Formula & Symmetry & Case & Functional & Remark & Result \\
\hline
Ti$_{5}$Mo$_{3}$ & Pmm2 & point defect B$_\text{i}^{0}$, molybdenum-rich, 32 atoms/cell & DFT (PBEsol) & - & E$_{f}$ 0.0 eV \\
Bi$_{3}$Sb$_{2}$Se$_{2}$ & P$\bar{1}$ & - & OFR2 & - & D(E) averaged from about 0.4 eV below to about 0.4 eV above E$_{F}$ 0.318 states/eV per atom \\
α-cristobalite silicon dioxide & P4$_{1}$2$_{1}$2 & point defect Zn$_\text{Si}$, site fraction 1/8 & PET-OMat-S+D3(BJ) (machine-learned potential) & - & substitution energy E$_{sub}$ 9.2 eV \\
Al$_{2}$B$_{4}$PAs$_{5}$ & Cm & point defect Sb$_\text{As}$ (site 3 of 5), site fraction 1/15 & rSCAN & - & calculated largest gap near E$_{F}$ 0.719 eV; calculated highest occupied to lowest unoccupied eigenvalue gap 0.719 eV \\
Zr$_{3}$Fe (110) surface & P4/mmm & slab thickness = 4.5 Å & HSE06 hybrid DFT & - & D(E) averaged from about 0.2 eV below to about 0.2 eV above E$_{F}$ 0.623 states/eV per atom \\
HgZn5S6 & P3m1 & Bi substituting for S (site 5 of 6), 1 in 24 & r2SCAN+D3(BJ)-ATM & - & substitution energy E$_{sub}$ 3.8 eV \\
InGaSb$_{2}$ & Pmn2$_{1}$ & point defect Al$_\text{In}$ (site 2 of 2), site fraction 1/8 & HSE06 hybrid DFT & - & substitution energy E$_{sub}$ -0.1 eV \\
NaSeAsS & Cc & neutral As vacancy, 32-atom cell & HSE06 hybrid DFT & - & calculated largest gap near E$_{F}$ 0.988 eV; calculated highest occupied to lowest unoccupied eigenvalue gap 0.988 eV; total magnetization of the cell 1 μB; largest single-site spin moment (m$_{max}$) 0.279 μB \\
BiIn$_{2}$SbTe$_{6}$ & Pm & - & r2SCAN+D3(BJ) & - & formation enthalpy -0.3 eV/atom \\
CoPtNi2 & I-4m2 & (100) surface, 3.6 Å film & HISS & doubtful: the cells may be in different spin or electronic states, so their differences needn't come from the stated change & E$_{vac}$ − E$_{F}$ 4.7 eV \\
Ca$_{2}$ZnO$_{3}$ (001) surface & Immm & slab thickness = 14.5 Å & r2SCAN meta-GGA & - & surface energy σ 1.5 J/m2 \\
scrutinyite-type stannic oxide (110) surface & - & slab thickness = 11.0 Å & vdW-DF-cx & doubtful: it includes the strain energy of another functional's geometry & surface energy σ 1.6 J/m2 \\